Simulation summary

We ran DFT (r2SCAN) on NiCr2S4 (nickel chromium sulfide) in Fd-3m, cubic and found that its density is 4.11 g/cm^3, its E_coh per atom is 4.24 eV/atom and its density of states at the Fermi level is 0.62 per eV per atom. We ran DFT (r2SCAN) on the Ta-Ni compound Ta3Ni4 in I4/mmm, tetragonal and found that its total magnetic moment per atom is 0.00 Bohr magnetons per atom. When K2CrO3 (potassium chromium oxide) in Cmcm, orthorhombic is calculated with DFT (r2SCAN), the density is 2.76 g/cm^3 and the E_coh per atom is 4.30 eV/atom. We ran PBEsol+DMFT at 600 K with a fixed double counting on Li5Co3O8 (lithium cobalt oxide) in R-3m, rhombohedral (double counting: fixed, kelvin: 600) and found that its share of the density of states projected onto magnetic ions at the poorer gap edge in dynamical mean-field theory (0 if there is no gap or a wide band sets it) is 0.0 %.